Calculated properties

When monoclinic ordered Mg$_{0.25}$Cd$_{0.75}$S$_{0.5}$Te$_{0.5}$(010) surface (space group Cm) (8.7 Å thick film) is calculated with r2SCAN, the electron affinity is 3.70 eV. When a substitutional germanium impurity at the gallium site (site 1 of 4) in rhombohedral Ga$_{4}$Al$_{3}$As$_{6}$Sb (space group R3m) (substituted fraction x = 1/12) is calculated with LC-ωPBE, the calculated gap between filled and empty levels is 0.000 eV.